First-principles data

Task: estimate the r²SCAN result for Cu₃PSe₃S in Cm, monoclinic.
Answer: centroid of the occupied S 3p PDOS (E_VBM = 0) -4.86 eV

Q: What does r²SCAN give for Ba₂CuAu₆Sn in C2/m, monoclinic?
A: The absorptive part of the interband relative permittivity at 3 eV is 7.4 and the absorptive part of the interband relative permittivity at 5 eV is 4.7.

Task: estimate the r2SCAN+rVV10 result for C₃H₆ClN₃O₄ in Cmc2₁, orthorhombic.
Answer: electron effective mass m* 5.10 m0

Task: estimate the r²SCAN result for Hf₂ZrAg in P4/mmm, tetragonal.
Answer: volume-normalised absorption cross-section of a small spherical particle in water over 400–700 nm 15 μm²/μm³ and volume-normalised absorption cross-section of a small spherical particle in water over 700–1350 nm 4.3 μm²/μm³